Calculated properties

SiH2Cl_ads → SiHCl_ads + H_ads on silicon-terminated Mo5Si3(110) / harmonic transition-state theory on r2SCAN+rVV10//rev-vdW-DF2 (remark: the same calculation in rev-vdW-DF2 missed its lab check on barriers) / log10 k_fwd (s⁻¹) at 200 °C 5.2 / log10 k_fwd (s⁻¹) at 300 °C 6.7 / log10 k_fwd (s⁻¹) at 400 °C 7.7 / 300 °C reverse rate constant per site at unit coverages, log10(k/s⁻¹) 5.7
pair of neutral He and Fe atoms in vacuum, lowest potential curve found, separated-atom asymptote set to zero / scalar-relativistic MP2 (remark: not checked against measurements) / pair interaction energy at an interatomic distance of 0.25 Å 754.1 eV / pair interaction energy at an interatomic distance of 0.3 Å 491.6 eV / pair interaction energy at an interatomic distance of 0.35 Å 331.0 eV / pair interaction energy at an interatomic distance of 0.4 Å 229.7 eV / pair interaction energy at an interatomic distance of 0.45 Å 164.1 eV / pair interaction energy at an interatomic distance of 0.5 Å 120.4 eV
bare (0001) face of ruthenium, reaction Ru(EtCp)2 → Ru(EtCp)* + EtCp* (Ru(EtCp)2 = bis(ethylcyclopentadienyl)ruthenium), 1.01 nm² supercell, gas pressure 10 Pa / transition-state theory on rev-vdW-DF2//r2SCAN+rVV10 (remark: this method missed its lab check on sticking probabilities; a higher saddle may lie on the way; a structure isn't fully relaxed; crowded by its periodic images; the adsorbed molecule has a nearly broken bond; with estimated vibrations) / log10 of the site-normalized net reaction rate in s⁻¹ at 150 °C, with competing channels neglected -4.5 / log10 of the site-normalized net reaction rate in s⁻¹ at 250 °C, with competing channels neglected -1.1 / log10 of the site-normalized net reaction rate in s⁻¹ at 350 °C, with competing channels neglected 1.1 / log10 of the site-normalized net reaction rate in s⁻¹ at 450 °C, with competing channels neglected 2.8
atomic oxygen occupying a subsurface interstice of aluminum/nickel-terminated NiAl(110), 1.4 O/nm², most stable site at depth ≤ 2.15 Å / RPBE on rescaled rev-vdW-DF2 geometries (remark: the same calculation in rev-vdW-DF2 missed its lab check on pure metals) / ΔE_abs of O vs. gas-phase H2O − H2 (negative = exothermic) 1.85 eV / relative energy (on-surface oxygen taken as zero) 2.30 eV
ion-pair production in the gas phase (e + MoOBr3 → MoOBr2⁺ + Br⁻ + e) / ωB97M-V//ωB97X-D3(BJ) (remark: not checked against measurements) / 0 K thermochemical limit for the reaction 8.45 eV
a-SiO2 with a surface OH coverage of 4.1 per nm², tetrakis(dimethylamido)hafnium adsorbed on a full inhibitor layer of butylphosphonic acid (bound by BuPO3H2 + OH* → PC4H10O3* + H2O; 3.4 per nm²), lateral cell area: 1.45 nm² / transition-state theory on r2SCAN+rVV10 (remark: not checked against measurements; one patch of a glass that a learned potential made; the slab has a lower form; with estimated vibrations) / log10(k_des/s⁻¹) for molecular desorption at 150 °C 12.3
SiH2(NHtBu)2 adsorbed on Si(100)-(2×1), with one Cl on each dimer atom, undissociated, 0.42 molecules/nm² / r2SCAN+rVV10 / distortion energy of the surface on adsorption 0.00 eV / E_def(adsorbate) 0.01 eV / ΔE_int of the deformed adsorbate and slab -0.50 eV / nonlocal correlation contribution to the adsorption energy (dispersion) -0.38 eV
pre-reaction complex of the gas-phase protolysis Ga(C2H5)3 + N2H4 → Ga(NH2NH)(C2H5)2 + C2H6, multiplicity: singlet / r2SCAN-D4//ωB97X-D3(BJ) (remark: not checked against measurements) / enthalpy at 298 K with respect to the infinitely separated reactants -81.8 kJ/mol
amorphous In-Ga-Zn oxide (In:Ga:Zn = 1:1:2), In atom (neighbours O at 2.02, 2.05, 2.10, 2.13 and 2.33 Å; nearest metal Ga at 3.04 Å; 5.16 Å from the defect) at an O vacancy (charge +1; the missing O was bonded to 1 In, 1 Ga and 2 Zn; nearest metals Zn at 1.8 Å, In at 2.0 Å, Zn at 2.3 Å, Ga at 2.5 Å and Zn at 3.2 Å) / HSE06 on r2SCAN geometries (remark: not checked against measurements; a learned potential made the glass; it may ionize in a larger cell; this method's Ga and In couplings were 30 to 70% too small in two measured radicals; the isotropic part lacks core polarization; this form is never the stable one in HSE06) / ¹¹⁵In isotropic hyperfine coupling constant 98.0 MHz / weakest principal hyperfine coupling to the indium-115 nucleus 96.0 MHz / principal hyperfine parameter Aii of ¹¹⁵In (second largest in magnitude) 96.0 MHz / ¹¹⁵In HFCC (largest-magnitude principal component) 103 MHz
free-standing hexagonal BN monolayer with one N atom replaced by OH / r2SCAN+rVV10 (remark: the conduction band edge is a weakly bound state; such values missed their lab check) / (2+/0) CTL below the CBM 5.87 eV
gas-phase dipolar dissociation e⁻ + IrBr(CO) → IrBr⁻ + CO⁺ + e⁻ / r2SCAN-D4//ωB97X-D3(BJ) (remark: not checked against measurements; a ground state's spin is unsure) / 0 K thermochemical limit for the reaction 14.71 eV
the reaction IrCp(CO)2* + H* → Ir(CO)2* + CpH* on Al/Ir-terminated IrAl(110) / r2SCAN+rVV10//rev-vdW-DF2 (remark: the same calculation in rev-vdW-DF2 missed its lab check; a much lower path may exist; DFT didn't follow the whole path) / barrier height from the separately adsorbed reactants 1.99 eV
gaseous Mo(SiHCl2)Cl3 / r2SCAN-D4//ωB97X-D3(BJ) (remark: the singlet is spin-contaminated, so the true gap may be twice this) / S–T gap (E_singlet − E_triplet) 37.2 kJ/mol
aqueous complexation reaction [Fe(H2O)6]2+ + C3H4N2 = [Fe(C3H4N2)(H2O)5]2+ + H2O, ligand, in any protonation state: imidazole / PBE0-D3(BJ)/SMD//B3LYP-D4 with no outer waters (remark: the same calculation in ωB97M-V/SMD missed its lab check; the method's mean absolute error on like measurements is 8.8 log units) / log10 of the complex formation constant at 25 °C 3.3
gaseous RhCl(CO)3, name: tricarbonylchlororhodium / ωB97X-D3(BJ) / distance between Rh and Cl 2.313 Å / shortest Rh–C bond length (central atom to ligand) 1.866 Å / largest Rh–C separation between centre and ligand 1.950 Å / smallest carbon–rhodium–carbon angle 93 degrees / largest C–Rh–C bond angle 173 degrees / smallest ∠(C–Rh–Cl) 87 degrees
CSi in P6_3mc, stacking fault (3,2) on (0001), 4H polytype, Zhdanov symbol read in the direction of the Si-terminated face / LDA on r2SCAN geometries / fault-induced potential step ΔV (electron potential energy), crossing towards the cation face -0.062 eV
reaction Mo(CH3NCH2)(N(CH3)2)3* → Mo(N(CH3)2)3* + CH3NCH2* on Mo(321) / RPBE//rev-vdW-DF2 / intrinsic activation energy of the surface step, from the adsorbed reactant 1.13 eV
the gas-phase dissociative ionization e⁻ + PtI4 → PtI3 + I⁺ + 2 e⁻ / ωB97M-V//ωB97X-D3(BJ) (remark: not checked against measurements; includes a large, rough spin-orbit shift) / 0 K thermochemical limit for the reaction 11.27 eV
Cu2O(100) model of the Cu native oxide, with 5.6 bridging OH sites per nm², MoF6 adsorbed, lateral cell area: 1.43 nm² / r2SCAN+rVV10 (remark: a structure isn't fully relaxed; an electron probably moves on adsorption; the adsorbed molecule is an ion) / adsorption-induced dipole moment per cell, positive if its positive end points away from the surface -0.86 e Å / zero-point vibrational energy correction to E_ads -0.01 eV / harmonic entropy change of adsorption, ΔS_ads(250 °C, 1 bar) -132 J/(mol K)
reaction of Zr(OH)3(OSi(OH)3) with HF in water to yield Si(OH)4 and ZrF(OH)3, 1 M undissociated species in pure water, implicit solvent only / ωB97M-V/SMD//B3LYP-D4 (remark: checked against only a few measurements; the continuum hydrates HF too weakly) / Gibbs free energy change for the reaction at 25 °C -42.5 kJ/mol / ΔrE (electronic) -33.7 kJ/mol
gas-phase reaction HfCl4 + N2H4 → Hf(NH2NH)Cl3 + HCl / transition-state theory with Eckart tunneling on CCSD(T)//ωB97X-D3(BJ) (remark: the same calculation in ωB97M-V missed its lab check on rates; its basis overbinds saddles with such heavy atoms, so the barrier is probably too low) / log10 rate constant (cm3 molecule-1 s-1, 100 °C, high-P limit) -15.6 / log10 rate constant (cm3 molecule-1 s-1, 200 °C, high-P limit) -15.2 / log10 rate constant (cm3 molecule-1 s-1, 300 °C, high-P limit) -14.9 / log10 rate constant (cm3 molecule-1 s-1, 400 °C, high-P limit) -14.7
reaction WCp2* + O* → W(cyclo[CCHCHCHCH])(Cp)* + OH* on W(110) / r2SCAN+rVV10//rev-vdW-DF2 (remark: the same calculation in rev-vdW-DF2 missed its lab check) / barrier height from the separately adsorbed reactants 1.86 eV
BuNH2 adsorbed on bare monoclinic WO3(001), undissociated, 0.92 molecules/nm² / ωB97M-V//r2SCAN+rVV10 / adsorption energy (negative if bound) -1.90 eV
non-crystalline In–Ga–Zn oxide with [In]:[Ga]:[Zn] = 5:1:6, O atom (bonded to 3 In and 1 Zn; 2.61 Å from the defect) at an O vacancy holding one H (charge +1; as H on metal; the missing O was bonded to 2 In and 2 Zn; nearest metals Zn at 2.0 Å, In at 2.3 Å, Zn at 2.4 Å, In at 2.5 Å and Zn at 2.9 Å) / LAK on r2SCAN geometries (remark: such values missed their lab check; a learned potential made the glass; the sign means little, as η is near 1) / ¹⁷O quadrupole coupling constant (C_Q) -1.37 MHz